Q: What does DFT (LDA) give for Li3AlGa2S6 (Cm)?
A: The volume is 17 Å³ per atom.

Q: What does DFT (LDA) give for a thin film exposing the (0001) face of CoIr<sub>4</sub> (slab thickness ca. 11 Å, Miller indices {111} in the underlying cubic lattice, Rh substitution at the outermost Ir positions)?
A: The density of states within about 0.2 eV of the Fermi level is 1.479 states/eV per atom, the spin polarisation near the Fermi level is -5.02 % and the largest spin moment on one atom is 1.319 μB.

Task: estimate the DFT (r2SCAN) result for a Pb atom occupying an Al lattice site in AlInY<sub>2</sub>N<sub>4</sub> (Pm, #6) (1 out of 4).
Answer: lattice constant a 5.530 Å, lattice constant b 3.662 Å, lattice constant c 6.300 Å, mean distance from the doped site to its 4 nearest neighbours 2.422 Å and change in volume per atom 3.356 %

Task: estimate the PET-OMat-S (machine-learned potential) result for Mg<sub>2</sub>GeSe<sub>4</sub> (I-42m, #121).
Answer: energy of formation -0.8 eV per atom